the reaction HCOOH* → COOH* + H* on Mo(110) precovered with 2.3 (EtCp) per nm², 1.75 nm² cell by rev-vdW-DF2 (remark: the barrier may be far too high, as the path may not begin at the reactant's lowest pose) → length of the breaking C-H bond in the transition state 1.42 Å, modulus of the imaginary harmonic frequency of the transition structure on a rigid slab 626 cm^-1, transition-state net Bader charge of the adsorbate -1.02 e, ZPE correction to the forward barrier -0.14 eV
cyclo[C(CH3)(SiI3)CHCHCHCH]* → (MeCp)* + SiI3* on the Si-terminated HfSi(210) surface (axes b < c < a) by r2SCAN+rVV10//rev-vdW-DF2 (remark: not checked against measurements; an adsorbate has partly split) → ΔE_rxn (species adsorbed separately) -1.74 eV
PtAl2 [Fm-3m], Ga migration by the vacancy mechanism, on Al's site, paired with a vacancy of Al, rich limits set by the pure elements or spontaneous vacancies, ignoring other compounds by optB86b-vdW on r2SCAN geometries (remark: the same calculation in r2SCAN missed its lab check; diffusion in real samples may be far faster) → diffusion activation energy at the equilibrium vacancy concentration under Pt-rich conditions 1.88 eV, diffusion activation energy at the equilibrium vacancy concentration under Al-rich conditions 3.21 eV
N_O substitutional defect near the Al2O3/GaN(0001) interface, depth 1.1 Å in the amorphous Al2O3 from interface 1 (Ga-polar (0001) GaN/a-Al2O3), site with 2 Al and 1 Ga neighbours by HISS (remark: one site in one model; includes a wider rearrangement of the stack; not converged with the cell's size; its depth differs with its charge; the same calculation in HSE06 missed its lab check) → Hubbard U of the defect level, U_eff, with q = +3 as the middle charge state 0.24 eV, Hubbard U of the defect level, U_eff, with q = +2 as the middle charge state 1.10 eV